Computed values

unsupported 6-cation-layer HfO2 (101) slab cleaved from the tetragonal P42/nmc phase, indexed on a 3.6 × 3.6 × 5.2 Å cell, with 2 H2O taken up on each face, doped with 1 Ti for Hf per 45 Å² cell, dopants in the second cation layer at the face with the lower vacuum level before doping
functional: PBEsol on r2SCAN+rVV10 geometries
remark: not checked against measurements; the doped film is only metastable; sensitive to the arrangement of H
change with doping in E_vac(high) − E_vac(low), with high and low denoting the faces as ranked before doping: 0.44 eV

amorphous In-Ga oxide (In:Ga = 1:5), Ga atom (bonded to 5 O; 1.99 Å from the defect) at an O vacancy (charge +2; the missing O was bonded to 3 Ga; nearest metals Ga at 1.9 Å, Ga at 1.9 Å, Ga at 2.0 Å, Ga at 3.5 Å and Ga at 3.6 Å)
functional: HSE06 on r2SCAN geometries
remark: such values missed their lab check; a learned potential made the glass
NQCC C_Q for Ga-71: 18.4 MHz

O vacancy with 2 N in place of 2 O beside it near the interface of Al2O3 on Al0.25Ga0.75N(0001), 0.8 Å into the amorphous Al2O3 from interface 1, the Ga face, (0001), of Al0.25Ga0.75N against Al2O3
functional: HSE
remark: one site in one model
net spin polarization N↑ − N↓ in charge state +2: 0.00 μ_B

AlN, Hf–Si defect pair (Hf(Al)–Si(Al)), charge -1, spin 1/2, about Cs symmetry, nucleus: Si with 3 N at 1.85 to 1.87 Å and 1 Hf at 2.58 Å, part of the defect, 2.58 Å from the atom with the most spin
functional: HSE
net spin within the atom's Voronoi cell: 0.161 electrons
Ns↑ − Ns↓ in the atom's PAW sphere: -0.012 electrons
p-orbital spin population in the atom's PAW sphere: 0.016 electrons
d-orbital spin population in the atom's PAW sphere: 0.022 electrons

amorphous oxide with a metal composition of In:Ga:Zn = 1:1:4, O atom (bonded to 1 In, 1 Ga and 2 Zn; 2.73 Å from the defect) at an O vacancy (charge +2; the missing O was bonded to 1 In, 1 Ga and 2 Zn; nearest metals Zn at 2.1 Å, Zn at 2.3 Å, Ga at 2.3 Å, In at 2.6 Å and Ga at 2.9 Å)
functional: r²SCAN
remark: such values missed their lab check; a learned potential made the glass
C_Q(¹⁷O): -3.05 MHz
EFG asymmetry parameter η: 0.43

α-cristobalite SiO2(101) with a single-silanol density of 4.9 nm⁻², band of the bend of OH bonded to Hf (the higher in wavenumber of 2 such; one mode per cell) at the reacting site before the step O-HfCl(OH)2* + H2O → O-Hf(OH)3* + HCl (earlier: HfCl4 binds at O-H and loses Cl as HCl, then H2O replaces the grafted group's Cl with OH, releasing HCl (twice)), 1.6 nm² cell
functional: r2SCAN+rVV10
remark: such values missed their lab check in r2SCAN+rVV10; less sure, as it couples to atoms that were held
ν̃_harm: 739 cm-1

[Sr(C2H5O7P2)(H2O)7]⁻ dissolved in water, dodecahedral, singlet, ligand bound by 1 phosphoryl O, protonated at alcohol O and phosphoryl O; ligand, in any protonation state: 1-hydroxyethane-1,1-diphosphonate
functional: B3LYP-D4/C-PCM with no outer waters
phosphoryl O–Sr bond distance: 2.517 Å
shortest Sr–O(water) distance: 2.604 Å
length of the longest strontium–water bond: 2.847 Å

Ni at the coincidence interface of Ru(0001) with TiN(001), substituting for Ru 1.2 Å from the interface plane, one solute atom per 1.01 nm², matched at 16:11 surface cells, rotated by 4.3°, TiN strained by 3.1% and -0.2%
functional: r²SCAN
remark: not checked against measurements; an idealized interface, with no sites tried inside the TiN
E_seg vs. substitutional solute in bulk Ru (E_seg < 0: segregation favored): -0.57 eV

distorted, bare (100) slab of cubic TaN, surface N atom (bonded to 4 Ta, and to B of the adsorbate; 0.3 Å above the adsorbate-free surface's top heavy atom) beside intact adsorbed BF3, coverage 0.65 per nm²
functional: PBEsol ΔSCF on r2SCAN+rVV10 geometries
remark: its lab check passed, but had no case like this; the thin slab distorts; the surface is metastable, as it has a lower form; the slab is probably too thin, so it may be 0.4 eV off
N 1s core-level binding energy relative to EF (calibrated against one experimental peak): 398.02 eV
N 1s BE shift from the substrate signal: -0.61 eV

zinc-blende InP (space group F-43m), Nb on In's site, net spin 0 μB at charge +2 and 1 μB at charge +1
functional: HSE
remark: from an extrapolated curve; such barriers missed their lab check, and real ones can be far lower
classical electron trapping barrier from configuration-coordinate potential energy curves, defect charge +2 before capture: 1.35 eV

the reaction Si3H8* → SiH3SiH2SiH2* + H* on Ru/Si-terminated CsCl-type RuSi(110) precovered with 6.2 CO per nm², 0.97 nm² cell
functional: r2SCAN+rVV10//rev-vdW-DF2
remark: the same calculation in rev-vdW-DF2 missed its lab check on clean surfaces' barriers; it may split as it lands
Ea from the adsorbed reactant: 0.60 eV

non-crystalline Ga-Zn oxide of metal composition Ga:Zn = 5:1, Ga atom (bonded to 5 O; 3.90 Å from the defect) at interstitial H (charge +1; as a hydroxyl; nearest metals Ga at 2.4 Å, Ga at 2.5 Å, Ga at 2.9 Å, Ga at 3.1 Å and Zn at 3.3 Å)
functional: LAK on r2SCAN geometries
remark: such values missed their lab check; a learned potential made the glass; the sign means little, as η is near 1
NQCC C_Q for Ga-71: 20.1 MHz

bixbyite In2O3, substitutional Se impurity at the O site (Se(O)), net spin 1 μB at charge +5 and 0 μB at charge +4
functional: HISS
remark: it has rearranged away from the named sites; one charge is never the lowest (negative U); an unsure charge correction; such values missed their lab check
PL FWHM (0 K, electron capture, initial charge +5): 0.42 eV

monoclinic HfO2 (space group P21/c), Nb on Hf's site next to Sr on Hf's site, in its lowest form at each charge
functional: HSE
remark: the pair may not be bound; the supercell may bias an open shell's anisotropy; not checked against measurements
E_f(strained) − E_f(unstrained) for q = -3 at EF = E_VBM, hydrostatic ΔV/V0 = -1.5%: 344 meV
E_f(strained) − E_f(unstrained) for q = -3 at EF = E_VBM, hydrostatic ΔV/V0 = +1.5%: -314 meV
E_form(ε_biax = -2%) − E_form(ε_biax = 0), (001) plane, q = -3, EF = EV: 803 meV
E_form(ε_biax = +2%) − E_form(ε_biax = 0), (001) plane, q = -3, EF = EV: -728 meV
ΔEf (q = -3, EF = E_VBM) at -1% strain under uniaxial stress along [100]: 209 meV
ΔEf (q = -3, EF = E_VBM) at +1% strain under uniaxial stress along [100]: -214 meV

gaseous MoF2Cl, name: chlorodifluoromolybdenum
functional: binary-encounter-Bethe (BEB) theory on G0W0 levels//ωB97X-D3(BJ)
remark: not checked against measurements
peak total electron-impact ionisation cross-section: 10.4 Å²
electron impact energy at maximum σ_ion: 87 eV

dissociation of adsorbed AlClI3 into AlClI2* and I* on Al-terminated ZrAl3(110) (D0₂₃ structure)
functional: rev-vdW-DF2
remark: an earlier saddle may be higher
length of the breaking Al-I bond in the transition state: 3.88 Å
modulus of the imaginary harmonic frequency of the transition structure on a rigid slab: 21 cm-1
net atomic Bader charges summed over the adsorbate in the transition state: -1.79 e
ΔE_ZPE‡ for the forward reaction: -0.02 eV

Ni(cyclo[C(CHCH3)CHCHCHCH])(EtCp) adsorbed on Ni/Si-terminated NiSi(111) precovered with 1.3 (EtCp) per nm², 1.54 nm² cell
functional: rev-vdW-DF2
remark: this method missed its lab check on clean surfaces; an adsorbed state may be short-lived
adsorption energy penalty vs. the clean surface (positive = weaker binding): 0.73 eV

Si0.5Ge0.5(100) bearing OH at the Si end and H at the Ge end of each dimer, zigzagging along the dimer row, band of the bend of OH bonded to Si (mixed with the Si-O stretch of OH bonded to Si; motion of the slab's own bonds; 2 modes per cell) at the reacting site after the step O-H* + MoO2Cl2 → O-MoO2Cl* + HCl, 1.2 nm² cell
functional: r2SCAN+rVV10
remark: one random arrangement of the alloy; the product may have lower forms
lowest harmonic frequency in the band: 937 cm-1
harmonic wave number of the uppermost mode in the band: 943 cm-1

an O vacancy near the interface of HfO2 on Ge(001), 0.4 Å into the amorphous HfO2 from interface 1, the upper (001) face of Ge against HfO2, at a site bonded to 2 Ge + 1 Hf
functional: r²SCAN
remark: one site in one model; one charge is only metastable; the same calculation in HSE06 missed its lab check
thermodynamic transition level ε(0/-2) relative to the Ge valence band maximum: 0.50 eV

HfZrO4 (space group Pc), Ga on Hf's site next to a vacancy of O, on the O site with 2 Hf + 1 Zr neighbours at a mean 2.11 Å, net spin 1 μB at charge -2 and 0 μB at charge -3
functional: HSE
remark: it has rearranged away from the named sites
ΔQ (-2/-3): 3.41 amu^½ Å
largest shift in atomic position between the relaxed -2 and -3 charge states: 0.31 Å

alpha-quartz GeO2, P–Y defect pair (P(Ge)–Y(Ge)), charge +1, spin 1/2, about C1 symmetry, nucleus: O with 1 Ge at 1.71 Å and 1 Y at 2.06 Å, 2.87 Å from the atom with the most spin
functional: DD-PBE0 on HSE06 geometries
remark: a lower, rearranged state exists
¹⁷O isotropic hyperfine coupling constant: -8.82 MHz
¹⁷O anisotropic HFCC A_aniso (A∥ = A_iso + 2A_aniso): -5.30 MHz
¹⁷O nuclear quadrupole coupling e²Qq/h: -5.91 MHz
net spin within the atom's Voronoi cell: 0.028 electrons

clean Ge(100)-p(2×2) surface with asymmetric dimers, surface Ge atom (bonded to 3 Ge, and to C of the adsorbate; 0.5 Å below the adsorbate-free surface's top heavy atom; one of 2 alike) beside intact adsorbed thiophene, coverage 0.78 per nm²
functional: r2SCAN+rVV10
shortest Ge–Ge bond length: 2.46 Å
longest Ge-Ge bond distance: 2.50 Å
d(Ge–C_ads): 2.06 Å

uncovered (110) face of tantalum, Ge atom (in GeH; bonded to H, and to 4 Ta of the surface) of reacted GeH4 (split into GeH (on Ta) and 3 × H (on Ta)), coverage 0.81 per nm²
functional: r2SCAN on r2SCAN+rVV10 geometries
remark: other products may be lower
atoms-in-molecules (AIM) charge on Ge in the ground state: -0.44 e
Bader charge on core-ionised Ge, counting the hole's positive charge: -0.63 e
increase in the adsorbate's Bader electron population with the core hole (an overestimate of the charge transfer): 1.11

the reaction BH3* → BH2* + H* on Mo(321) precovered with 1.8 acac per nm², 1.67 nm² cell, acac: acetylacetonate
functional: RPBE//rev-vdW-DF2
remark: not checked against measurements; the layer has a lower arrangement that the search missed
energy of reaction with all species adsorbed separately: -0.26 eV